First-principles data

[BEEF-vdW] AsBi2In4N (No. 156), on the lattice of In4NAsSb2: mean density of states in a window of roughly ±0.2 eV centred on EF = 0.305 states/eV per atom
[PBEsol] Ni2PdCuSn4 (P-3m1): mean density of states in a window of roughly ±0.2 eV centred on EF = 0.487 states/eV per atom, shear modulus (VRH average) = 46.62 GPa, polycrystalline Young's modulus (Hill) = 123.6 GPa, C11 = 160.4 GPa, C12 = 97.38 GPa, C13 = 93.16 GPa
[LDA] AsGeTe2Zr2 (No. 115): mean density of states in a window of roughly ±0.2 eV centred on EF = 0.320 states/eV per atom
[SCAN+rVV10] Fe-Pt-Zn compound FePt4Zn (No. 123), -4.5% biaxial strain in the (001) plane, other dimensions held: mean density of states in a window of roughly ±0.2 eV centred on EF = 0.451 states/eV per atom, degree of spin polarisation around EF = -18.51 %, largest on-site spin moment = 3.106 μ_B, energy difference ΔE with respect to the unstrained lattice = 118.9 meV per atom, mean in-plane stress σ∥ (positive = tensile) = -34.86 GPa
[r²SCAN] SrZrSb (I4/mmm), +3.6% biaxial strain in the (001) plane: mean density of states in a window of roughly ±0.2 eV centred on EF = 0.998 states/eV per atom, energy difference ΔE with respect to the unstrained lattice = 21.09 meV per atom, mean in-plane stress σ∥ (positive = tensile) = 3.007 GPa
[r²SCAN] scandium bismuth sulfide (ScBiS2) (No. 15): mean density of states in a window of roughly ±0.2 eV centred on EF = 0.120 states/eV per atom
[PBEsol] Cr-Rh compound Cr3Rh4 (No. 139), +3% biaxial strain in the (001) plane, other dimensions held: mean density of states in a window of roughly ±0.2 eV centred on EF = 1.117 states/eV per atom, energy difference ΔE with respect to the unstrained lattice = 41.05 meV per atom, mean in-plane stress σ∥ (positive = tensile) = 16.14 GPa
[r²SCAN] hafnium titanium germanide (HfTi3Ge4) (No. 47), +1.12% shear strain between [100] and [010]: mean density of states in a window of roughly ±0.2 eV centred on EF = 0.431 states/eV per atom, energy difference ΔE with respect to the unstrained lattice = 0.158 meV per atom, tangential stress = 0.291 GPa
[r²SCAN] Fe-Ni compound FeNi (No. 51), on the lattice of FePd: mean density of states in a window of roughly ±0.2 eV centred on EF = 0.698 states/eV per atom, average electron speed at the Fermi level = 3.618 10⁵ m/s, degree of spin polarisation around EF = -59.89 %, largest on-site spin moment = 3.192 μ_B [expt.: unstrained Fe0.5Ni0.5 (alloy, Fm-3m): ordered moment 2.54 μB (single crystal, for Fe, 300 K, disordered, neutron scattering)]
[rSCAN] tin sulfide (SnS) (No. 221): mean density of states in a window of roughly ±0.2 eV centred on EF = 0.470 states/eV per atom, average electron speed at the Fermi level = 5.813 10⁵ m/s
[PBEsol] Zr-Pd-Au-In compound ZrPdAuIn (No. 216): mean density of states in a window of roughly ±0.2 eV centred on EF = 0.435 states/eV per atom, average electron speed at the Fermi level = 5.798 10⁵ m/s, shear modulus (VRH average) = 29.14 GPa, polycrystalline Young's modulus (Hill) = 82.16 GPa, C11 = 161.2 GPa, C12 = 147.4 GPa
[r²SCAN] BaC2O6Pd (No. 166): mean density of states in a window of roughly ±0.2 eV centred on EF = 0.240 states/eV per atom
[LDA (VWN)] magnesium zinc selenide (MgZnSe2) (No. 123): mean density of states in a window of roughly ±0.2 eV centred on EF = 0.307 states/eV per atom, average electron speed at the Fermi level = 3.154 10⁵ m/s
[r²SCAN] Ag-Cu compound AgCu2 (No. 63): mean density of states in a window of roughly ±0.2 eV centred on EF = 0.293 states/eV per atom
[r²SCAN] TaSi2 (C2/m), on the lattice of TaAs2: mean density of states in a window of roughly ±0.2 eV centred on EF = 0.465 states/eV per atom
[SOGGA11] vanadium germanide (V7Ge) (No. 139): mean density of states in a window of roughly ±0.2 eV centred on EF = 1.373 states/eV per atom
[LDA] GeSc4Se3 (No. 65): mean density of states in a window of roughly ±0.2 eV centred on EF = 0.452 states/eV per atom
[r²SCAN-L] rhodium telluride (Rh3Te4) (No. 12), on the lattice of Ti3Te4: mean density of states in a window of roughly ±0.2 eV centred on EF = 0.393 states/eV per atom
[BLYP] Mn2CoN (P-6m2), on the lattice of Mn2IrN: mean density of states in a window of roughly ±0.2 eV centred on EF = 1.109 states/eV per atom, average electron speed at the Fermi level = 2.020 10⁵ m/s, degree of spin polarisation around EF = 23.70 %, largest on-site spin moment = 1.249 μ_B
[rev-vdW-DF2] niobium selenide (Nb3Se2) (No. 139), +1% biaxial strain in the (001) plane: mean density of states in a window of roughly ±0.2 eV centred on EF = 0.445 states/eV per atom, energy difference ΔE with respect to the unstrained lattice = 4.003 meV per atom, mean in-plane stress σ∥ (positive = tensile) = 3.347 GPa
[PBEsol] Sr-Pd-Au compound Sr4PdAu3 (No. 25): mean density of states in a window of roughly ±0.2 eV centred on EF = 0.478 states/eV per atom
[r²SCAN] strontium copper oxide (Sr2Cu3O5) (No. 71), -0.75% biaxial strain in the (001) plane: mean density of states in a window of roughly ±0.2 eV centred on EF = 0.372 states/eV per atom, mean in-plane stress σ∥ (positive = tensile) = -1.676 GPa
[LDA] titanium zirconium carbide (TiZr2C2) (No. 71): mean density of states in a window of roughly ±0.2 eV centred on EF = 0.529 states/eV per atom
[TM] As2CuIrLa2O2 (No. 115): mean density of states in a window of roughly ±0.2 eV centred on EF = 0.418 states/eV per atom